Computed values

| formula | symmetry | method | result |
|---|---|---|---|
| CaCu3Ga2 | P6/mmm | r2SCAN | absorption of a small sphere in water (400 to 700 nm) 21 μm²/μm³; absorption of a small sphere in water (700 to 1350 nm) 4.7 μm²/μm³ |
| CuBSe2 | C2/m | r2SCAN | mean Bader basin volume (Cu) 13.5 Å³; mean Bader basin volume (B) 7.1 Å³; mean Bader basin volume (Se) 26.8 Å³ |
| PS3Sc4 | I4/mmm | r2SCAN | elastic constant (C11) 251 GPa; elastic constant (C12) 33.6 GPa; elastic constant (C13) 35.5 GPa; elastic constant (C33) 227 GPa; elastic constant (C44) 48.4 GPa; elastic constant (C66) 47.7 GPa |
| CsTi(C2O4)2·5H2O | P21/m | r2SCAN+U+rVV10 | gap slope with pressure -57.0 meV/GPa; calculated gap slope with log volume 1.46 eV; calculated least direct gap slope with log volume 1.56 eV; hydrostatic bulk modulus 25.7 GPa |
| Ag7F31Zr6 | R-3 | r2SCAN+SOC | valence spin splitting 0.00 meV; valence spin splitting coefficient α 0.00 eV Å; conduction spin splitting 0.00 meV; conduction spin splitting coefficient α 0.00 eV Å |
| Ba5GaBr5 | C2/m | r2SCAN+rVV10 | states at the Fermi level per eV per atom of its element (Ba 5d) 0.34; states at the Fermi level per eV per atom of its element (Ga 4s) 0.004; states at the Fermi level per eV per atom of its element (Ga 4p) 0.52; states at the Fermi level per eV per atom of its element (Br 4p) 0.010 |
| Ta3B2As | P63/mmc | r2SCAN | unscreened plasma energy of free electrons 2.75 eV; least unscreened plasma energy over polarisations 2.23 eV; lowest plasmon 22.11 eV; sunlight absorbed by an opaque piece 46 %; daylight through a 10 nm film 23 %; width of hyperbolic range 0.00 eV |
| As2BiP3Sc6 | C2/m | r2SCAN | reflectance (450 nm) 41 %; reflectance (550 nm) 40 %; reflectance (633 nm) 41 %; reflectance (650 nm) 41 % |
| Na8O6Pb | R-3 | r2SCAN shifted to the HSE06 gap | refractive index at long wavelengths 1.83; electronic permittivity 3.36; refractive index at 589 nm 1.94; birefringence at long wavelengths 0.006; birefringence at 589 nm 0.017; onset of direct absorption at 1 per μm 2.77 eV |
| Au5Pd6Sn | Immm | r2SCAN | electrons per atom (filled shells, Sn 5p) 2.5; band centre from the Fermi level (filled shells, Sn 5p) -4.33 eV |
| FeKRhSe3 | P-1 | r2SCAN | distance to the next valence band of its spin 0.40 eV |
| Br4Cs2I2Ir | I4/mmm | r2SCAN+rVV10 | magnetisation 0.037 T; spin polarisation at Fermi level -100 % |